crystal, symmetry, system, theory, remark, result
polar orthorhombic (Pca21) ZrO2 with Al on 6.25% of the cation sites and H on 3.12% of the anion sites, -, "stress-free, one quasi-random Zr30Al2O62H2 cell", HSE06, -, "mean static relative permittivity at constant strain 24.8; ε_aa(0) at fixed strain, a being the long axis 20.4; constant-strain static dielectric constant, b-axis component 26.6; ε_33^S (static, polar axis c) 27.4"
"hydroxylated monoclinic ZrO2(-111), with 4.5 bridging OH per nm²", -, "surface O atom (bonded to Zr, and to Zr of the adsorbate; accepting an H bond from O; 0.4 Å above the adsorbate-free surface's top heavy atom) beside the adsorbed product of the step O-Zr(C5H5)(NMe2)2* → O-ZrH(C5H5)(NMe2)* + MeN=CH2 (earlier: ZrCp(NMe2)3 binds at O-H and loses NMe2 as HNMe2), coverage 0.75 per nm²", PBEsol ΔSCF on r²SCAN+rVV10 geometries, "its lab check passed, but had no case like this; the product may have lower forms", "E_B(O 1s) (adsorbate-free surface E_vac = 0, calibrated to one experimental line) 534.44 eV; ΔBE(O 1s) vs. the substrate peak -0.39 eV"
clean (100) surface of copper, -, "one impact of a neutral 50 eV Ar atom, impacting along the normal, in-plane distances 0.95 Å and 1.75 Å from two uppermost Cu atoms, at 0 K", r²SCAN molecular dynamics, "one trajectory, not a mean", exit energy of the reflected Ar 1.16 eV; fraction of incident energy retained by the reflected Ar 2.3 %; outgoing angle of the reflected argon atom with respect to the surface normal 23 degrees; angle between the incoming and outgoing velocity vectors of the reflected argon 157 degrees
Ta(110) + 4.9 Cl nm⁻² (terrace), -, "etch step *TaCl2 + *Cl → TaCl3(g) (the Ta is an adatom, and takes Cl from the terrace), A = 1.23 nm² per surface cell", r²SCAN+rVV10, not checked against measurements; a higher saddle may lie on the way, activation barrier 0.42 eV; overall barrier including desorption (largest rise from any state to a later one) 5.09 eV
reaction CN* → C* + N* on Sc/Si-terminated ScSi(010) (axes c < a < b), -, -, rev-vdW-DF2, this method missed its lab check, activation energy from the adsorbed reactant 1.95 eV
reaction Pt(CH3)3(Cp)* → Pt(CH3)2(Cp)* + CH3* on Si-terminated PtSi(011) (axes b < a < c) precovered with 2.5 H per nm², -, lateral cell area: 1.58 nm², optB88-vdW//rev-vdW-DF2, "the same calculation in rev-vdW-DF2 missed its lab check on clean surfaces' barriers; only an estimate, as no saddle converged; it binds differently on the clean surface", "change in transition-state energy from the clean surface, with both energies relative to the gas 0.11 eV"
"hydroxylated α-Al2O3(0001), with 15.3 bridging OH per nm²", -, "band of the Al-O stretch of OH bonded to two Al (mixed with the bend of OH bonded to two Al; 2 modes per cell) at the reacting site before the step O-H* + O-Hf(OH)3* → (O)2Hf(OH)2* + H2O (earlier: HfCl4 binds at O-H and loses Cl as HCl, then H2O replaces the grafted group's Cl with OH, releasing HCl (three times)), 1.4 nm² cell", rev-vdW-DF2, -, mean internuclear distance r of the bonds taking part in the stretch 1.817 Å
alpha-quartz SiO2, P3221, "Al on Si's site next to S on O's site, charge 0, spin 1/2, about C1 symmetry, nucleus: O with 1 Si at 1.59 Å and 1 Al at 1.69 Å, 3.01 Å from the atom with the most spin", DD-PBE0 on HSE06 geometries, -, ¹⁷O isotropic hyperfine coupling constant -1.42 MHz; anisotropic ¹⁷O hyperfine coupling constant b (A∥ = a + 2b) -2.48 MHz; nuclear quadrupole coupling constant of ¹⁷O -3.97 MHz; Voronoi atomic spin population ρ 0.013 electrons
zinc-blende ZnSe, F-43m, "Sn on Zn's site, net spin 0 μB at charge +2 and 1 μB at charge +1", DD-r²SCAN, "from an extrapolated curve; such barriers missed their lab check, and real ones can be far lower", "classical e⁻ capture barrier (CCD curve crossing, q_initial = +2) 0.43 eV"
"hydroxylated anatase TiO2(001), with 4.7 terminal OH per nm²", -, "C atom (bonded to 3 H and C) of intact adsorbed BuOH, coverage 0.78 per nm²", HSE06 ΔSCF on r²SCAN+rVV10 geometries, the real surface's full reconstruction is left out, "E_B(C 1s) (adsorbate-free surface E_vac = 0, calibrated to one experimental line) 290.18 eV"
ZrB2(0001)/w-Al0.75Y0.25N(0001)/ZrB2(0001) junction in short circuit with B termination of both electrodes, -, "8 cation monolayers, alloy ordered with zigzag chains of the minor cation, misfit taken up by straining the AlB2-type ZrB2, atomically abrupt interfaces, no domain walls", LDA on r²SCAN+rVV10 geometries, not checked against measurements; the electrode is strained by up to 5.6%, out-of-plane electric field in the film (negative when opposite to the polarization) 5.2 MV/cm
the reaction Mo(CH2CHCH2)Cp(CO)2* → Mo(CH2CHCH2)Cp(CO)* + CO* on Mo(110) precovered with 11.4 O per nm², -, 1.75 nm² cell, harmonic transition-state theory on r²SCAN+rVV10//rev-vdW-DF2, "the same calculation in rev-vdW-DF2 missed its lab check on clean surfaces' barriers; the layer has a lower arrangement that the search missed; the layer rearranges into a higher form than its reference, and a lower one may exist; only an estimate, as no saddle converged; may be too fast, as any rise to the separated fragments isn't counted", "log10 of the reactive sticking coefficient at 300 °C, neglecting site blocking by the layer -0.5"
bare Pt(111), -, "ordered monolayer of the thiol C11H24OS (R-SH → RS* + ½ H2, R = 11-hydroxyundecyl)", r²SCAN+rVV10 on rev-vdW-DF2 geometries, this kind of calculation missed its lab check, "surface density that minimises the energy per adsorbed molecule (3.75, 4.28 and 5 compared) 3.75 molecules/nm²"
gas-phase oxidative addition Ru(Me-amd)2(CO) + CH3CH2I → Ru(Me-amd)2(C2H5)I(CO), -, "Me-amd: N,N'-dimethylacetamidinate", ωB97M-V//ωB97X-D3(BJ), this method missed its lab check on activation energies; backside and radical paths weren't searched, enthalpic barrier at 298 K from infinitely separated reactants along the singlet reaction path 57.9 kJ mol⁻¹
antiparallel bilayer GeI2 with AbC AcB stacking, -, "sites labeled bottom to top, uppercase for anions and lowercase for cations", rev-vdW-DF2, not checked against measurements, "Δφ (electrostatic potential in vacuum, above minus below) 9.7 mV; rigid-layer shear mode frequency 12.4 cm-1; layer-breathing mode (LBM) frequency for rigid layers 24.4 cm-1; ΔV (electrostatic potential averaged over atomic sites, top layer − bottom layer) 9.6 mV"
monoclinic HfO2, P21/c, "Sc on Hf's site next to Sc on Hf's site, in its lowest form at each charge", HSE06, not checked against measurements, "defect relaxation volume for q = 0 -0.3 Å³; formation energy sensitivity to equibiaxial tensile strain in the (001) plane for the defect with charge 0, ∂E_form/∂ε -26 meV/%; formation energy change per unit tensile strain under [100] uniaxial stress, defect charge 0 -27 meV/%"
HfO2/SiO2 on strained Si0.5Ge0.5(001) with the in-plane lattice constant of Si, -, O atom (bonded to 2 Si at 1.64 to 1.65 Å with an angle of 167°; 2.6 Å into the amorphous SiO2 from the Si0.5Ge0.5/SiO2 interface at the channel's lower face) in a stack, r²SCAN ΔSCF on HSE06 geometries, atoms' shifts narrowly missed their lab check; one small model of the interface; the alloy is an ordered stand-in, O 1s core-level shift relative to the mean binding energy inside the amorphous SiO2 on the channel's top face 0.15 eV
clean GaN(10-10) surface, -, "one impact of a neutral 15 eV Ar atom, normal incidence, on a line 1.79 Å from N at the top and 1.80 Å from Ga 0.3 Å below the top, slab at 0 K, depth measured down from the highest host atom, negative above it", r²SCAN molecular dynamics, "one trajectory, not a mean", potential energy change at 63.2 fs 8.17 eV; potential energy change at 79.8 fs 8.73 eV; potential energy change at 93.9 fs 8.27 eV; potential energy change at 107.9 fs 6.62 eV; potential energy change at 121.9 fs 6.45 eV; potential energy change at 163.3 fs 5.44 eV
amorphous In-Zn oxide (In:Zn = 1:1), -, "In atom (bonded to 5 O; 3.32 Å from the defect) at an O vacancy holding one H (charge -1; as H on metal; the missing O was bonded to 1 In and 3 Zn; nearest metals Zn at 2.2 Å, Zn at 2.2 Å, Zn at 2.2 Å, In at 2.3 Å and Zn at 2.7 Å)", LAK on r²SCAN geometries, "such values missed their lab check, which had only other elements; a learned potential made the glass; it may ionize in a larger cell; metals trap two of the electrons, and in HSE06 such forms are almost never as stable as charge +1; the sign means little, as η is near 1", ¹¹⁵In C_Q -119 MHz
Si0.5Ge0.5(100)-(2×1) with the dangling bond of every dimer atom saturated by one Cl, -, "surface Cl atom (bonded to Ga of the adsorbate; 0.7 Å below the adsorbate-free surface's top heavy atom) beside reacted GaMe3 (split into C2H6ClGa (with Cl from the slab, on Cl) and CH3 (on Ge)), at a coverage of 0.82/nm²", r²SCAN ΔSCF on r²SCAN+rVV10 geometries, "its lab check passed, but had no case like this; one random arrangement of the alloy; other products may be lower", "E_B(Cl 2p3/2) (adsorbate-free surface E_vac = 0, calibrated to one experimental line) 203.81 eV"
"rearranged form of fluorinated wurtzite ZnO(10-10), with F", -, "recoil ejection of O from the surface, 1.34 nm² cell at 0 K, O with 3 O-Zn bonds to the surface lying 1.73 Å below the highest atom, kick at 50° from the outward normal and a random open azimuth", r²SCAN, on a coarse k-mesh that may miss the band edges, calculated band gap E_g of the slab prior to recoil 1.81 eV
gaseous WHF3, -, name: trifluorohydridotungsten, binary-encounter-Bethe (BEB) theory on G0W0 levels//ωB97X-D3(BJ), not checked against measurements, total electron impact ionisation cross-section at 70 eV 8.52 Å²; total electron impact ionisation cross-section at 100 eV 8.83 Å²; total electron impact ionisation cross-section at 200 eV 7.78 Å²; total electron impact ionisation cross-section at 500 eV 5.00 Å²; total electron impact ionisation cross-section at 1000 eV 3.15 Å²
"OsO4 + SiH2Cl2 → OsO3(SiH2ClO)Cl (addition, gas phase)", -, -, PBE0-D3(BJ)//ωB97X-D3(BJ), not checked against measurements, enthalpic barrier at 298 K from infinitely separated reactants along the singlet reaction path 101.6 kJ mol⁻¹
MoS2, -, "lattice Mo atom given an initial recoil energy, 2H phase, CN = 6 (S), 150-atom supercell, T = 0 K, r2SCAN+rVV10 lattice parameters, v₀ ∥ [-1 0.73 0.27 -0.02], 55° from a bond axis, miss distance 0.8 Å to the Mo atom 3.1 Å ahead", r²SCAN molecular dynamics, "not checked against measurements; run without spin, though a magnetic state lies lower", stored energy of the relaxed damage for a recoil energy of 42.8 eV 9.20 eV